DFT results

A (110)-oriented surface of 3C-aluminum nitride (4.7-Å-thick slab) was studied in GGA-PBEsol (remark: doubtful: it includes the strain energy of another functional's geometry), where its γ_surf equals 2.54 J/m².

A (100)-oriented surface of orthorhombic In2GaP2As (Imm2) (8.2-Å-thick slab) was studied in revPBE (remark: doubtful: it includes the strain energy of another functional's geometry), where its γ_surf equals 0.45 J/m².